Simulation summary

crystal & system & functional & remark & result \\
\hline
F on O's site in amorphous In-Ga-Zn oxide (In:Ga:Zn = 1:1:2) & mean over sites & HSE06 (relaxed in HSE06) & a learned potential made the glass; not checked against measurements; some of its traps are shallow in r2SCAN, and may ionise in a larger cell & (+/-) defect level below the bottom of the conduction band -0.51 eV \\
cleavage of the Si-N bond in SiF3-NH2 (a Si3N4 model cluster) by aqueous F⁻ & 3 added explicit waters, c(etchant) = 1 mol/L, along the associative path & LC-ωPBE-D3(BJ)/SMD//B3LYP-D4 & this method missed its lab check; rough, as its top isn't a saddle; ωB97M-V's Si-N barriers are far below those from measured etch rates & ΔG‡ at 25 °C (maximum rise in G from the reactants or any prior minimum) 44.2 kJ/mol; log10 k (Eyring, per bond, k in s⁻¹, 25 °C, 1 M etchant) 5.1 \\